(101) bct indium metal surface, slab thickness = 10.8 Å by DFT (PBEsol) -> surface energy σ 0.41 J/m2 [measured: In (I4/mmm): mean surface energy 0.63 J/m² (generally measured just below melting point)]
(11$\bar{2}$0) Al$_{2}$PSb surface [P3m1, trigonal], slab thickness = 14.3 Å by PET-OMat-S (machine-learned potential) -> surface energy σ 0.42 J/m2
(001) Sc$_{2}$AlN$_{3}$ surface [Immm, orthorhombic], slab thickness = 13.9 Å by PET-OMat-S (machine-learned potential) -> surface energy σ 2.51 J/m2
(11$\bar{2}$0) ZnSiAsBi surface [R3m, rhombohedral], slab thickness = 8.3 Å by vdW-DF-C09 (remark: doubtful: it includes the strain energy of another functional's geometry) -> surface energy σ 0.71 J/m2
(110) Zr$_{2}$CN surface [P4/mmm, tetragonal], slab thickness = 11.5 Å by PET-MAD-S 1.6 (machine-learned potential) -> surface energy σ 1.61 J/m2
(110) rocksalt stannous selenide surface, slab thickness = 10.6 Å by r2SCAN meta-GGA (remark: doubtful: it includes the strain energy of another functional's geometry) -> surface energy σ 0.40 J/m2
hcp Ge [P63/mmc], (0001) surface, 10.0 Å film by PET-OMat-S (machine-learned potential) -> surface energy σ 0.31 J/m2 [measured: Ge (Fd-3m): surface energy 1.06 J/m² ({111} implied)]
(11$\bar{2}$0) AgCoNiAl$_{3}$ surface [P3m1, trigonal], slab thickness = 8.4 Å by DFT (PBE) -> surface energy σ 1.27 J/m2
(11$\bar{2}$0) ZnSnBi$_{2}$ surface [R3m, rhombohedral], slab thickness = 6.9 Å by DFT (PBEsol) -> surface energy σ 0.40 J/m2
zinc-blende AlP [F-43m], (110) surface, 11.7 Å film by SevenNet-l3i5+D3(BJ) (machine-learned potential) -> surface energy σ 1.15 J/m2
(001) NaCl-type indium monoarsenide surface, slab thickness = 17.3 Å by DFT-LDA (remark: doubtful: it includes the strain energy of another functional's geometry) -> surface energy σ 0.53 J/m2 [measured: InAs (F-43m): surface energy 0.43 J/m² (single crystal, (110) face, indentation)]
(001) rocksalt columbium carbide surface, slab thickness = 4.5 Å by SevenNet-l3i5 (machine-learned potential) -> surface energy σ 1.54 J/m2 [measured: NbC (Fm-3m): mean surface energy 2.35 J/m²]
(11$\bar{2}$0) Cd$_{3}$Se$_{2}$Te surface [P3m1, trigonal], slab thickness = 8.8 Å by TPSS (remark: doubtful: it includes the strain energy of another functional's geometry) -> surface energy σ 0.19 J/m2
MgO [Fm-3m], (001) surface, 8.5 Å film by PBEsol+D3(BJ) (remark: doubtful: it includes the strain energy of another functional's geometry) -> surface energy σ 1.56 J/m2 [measured: surface energy 1.2 J/m² (rock-salt, (001) face)]
(11$\bar{2}$0) Ga$_{2}$SbBi surface [R3m, rhombohedral], slab thickness = 8.9 Å by DFT (PBE) -> surface energy σ 0.36 J/m2
(110) B11 TiAg surface, slab thickness = 8.1 Å by DFT (PBE) (remark: doubtful: it includes the strain energy of another functional's geometry) -> surface energy σ 1.58 J/m2